crystal & functional & remark & log10 of the rate per molecule in s⁻¹ under 100 Pa of the co-reactant (200 °C) & log10 of the rate per molecule in s⁻¹ under 100 Pa of the co-reactant (300 °C) & log10 of the rate per molecule in s⁻¹ under 100 Pa of the co-reactant (400 °C) \\
\hline
gas-phase reaction SbEt3 + H2O → SbEt2(OH) + C2H6 & transition-state theory on PBE0-D3(BJ) & not checked against measurements; the barrier from the reactants' complex may be much higher & -16.8 & -13.3 & -10.9 \\
the gas-phase reaction HfI4 + HF → HfFI3 + HI & transition-state theory on r²SCAN-D4//PBE0-D3(BJ) & not checked against measurements; the barrier from the reactants' complex may be much higher & 4.0 & 3.9 & 3.9 \\